{"formula": "gaseous TaCl(NH2)", "case": "name: amidochlorotantalum", "xc": "G0W0@ωB97X-D3(BJ)//ωB97X-D3(BJ)", "remark": "not checked against measurements; a ground state's spin is unsure; spin-contaminated", "ionization energy of occupied level 7, counted from the highest, degenerate levels grouped [eV]": 14.7, "ionization energy of occupied level 8, counted from the highest, degenerate levels grouped [eV]": 17.2, "ionization energy of occupied level 9, counted from the highest, degenerate levels grouped [eV]": 24.5, "ionization energy of occupied level 10, counted from the highest, degenerate levels grouped [eV]": 26.7}
{"formula": "gaseous MoCl5(SMe)", "case": "name: pentachloro(methanethiolato)molybdenum", "xc": "G0W0@ωB97X-D3(BJ)//ωB97X-D3(BJ)", "remark": "not checked against measurements; spin-contaminated", "ionization energy of occupied level 7, counted from the highest, degenerate levels grouped [eV]": 12.0, "ionization energy of occupied level 8, counted from the highest, degenerate levels grouped [eV]": 12.3, "ionization energy of occupied level 9, counted from the highest, degenerate levels grouped [eV]": 12.8, "ionization energy of occupied level 10, counted from the highest, degenerate levels grouped [eV]": 13.1, "ionization energy of occupied level 11, counted from the highest, degenerate levels grouped [eV]": 13.5, "ionization energy of occupied level 12, counted from the highest, degenerate levels grouped [eV]": 13.6}
{"formula": "gaseous TaO(OH)3", "case": "name: trihydroxooxotantalum", "xc": "G0W0@ωB97X-D3(BJ)//ωB97X-D3(BJ)", "remark": "not checked against measurements", "ionization energy of occupied level 7, counted from the highest, degenerate levels grouped [eV]": 31.1}
{"formula": "gaseous SiMe3(nPr)", "case": "name: trimethyl(propyl)silane", "xc": "G0W0@ωB97X-D3(BJ)//ωB97X-D3(BJ)", "ionization energy of occupied level 7, counted from the highest, degenerate levels grouped [eV]": 13.8, "ionization energy of occupied level 8, counted from the highest, degenerate levels grouped [eV]": 14.3, "ionization energy of occupied level 9, counted from the highest, degenerate levels grouped [eV]": 14.7, "ionization energy of occupied level 10, counted from the highest, degenerate levels grouped [eV]": 15.8, "ionization energy of occupied level 11, counted from the highest, degenerate levels grouped [eV]": 19.4}